Simulation summary

Calculations on an O atom (of a hydroxyl; neighbours Zn at 2.01 Å (which has 4 O), Ga at 2.15 Å (5 O), In at 2.30 Å (5 O); H at 0.993 Å; 0.99 Å from the defect) at interstitial H (charge +1; as a hydroxyl; nearest metals Zn at 2.5 Å, Ga at 2.6 Å, Zn at 2.6 Å, In at 2.6 Å and In at 2.8 Å) in low-density amorphous InGaZnO4 (4.75 g/cm³) with DFT (r2SCAN) (remark: not checked against measurements; a learned potential made the glass; without the cell's charged background, about 0.2 eV higher per unit of positive charge; with the core hole its sign may differ) yield an initial-state O 1s binding-energy shift (relative to its element's mean in the defect-free film) of 1.58 eV and an initial-state O 1s binding-energy shift (relative to the same atom without the defect) of 1.69 eV.